DFT results

When stannite-type ZnAg2GeSe4 is calculated with HSE06 hybrid DFT, the calculated bandgap is 0.82 eV.
We ran r2SCAN meta-GGA on GaCu3 [Fm-3m, #225] and found that its calculated bandgap is 0.00 eV.